With DFT-PBE, we obtain for Mg6SiSnGe (space group Imm2) (+0.8% biaxial strain in the (010) plane) an energy relative to the unstrained cell of 0.777 meV/atom and a mean in-plane stress, positive in tension of 0.842 GPa.
With SevenNet-l3i5 (machine-learned potential), we obtain for InAlPSb (space group R3m) (+2% biaxial strain in the (0001) plane) an energy relative to the unstrained cell of 6.756 meV/atom and a mean in-plane stress, positive in tension of 1.862 GPa.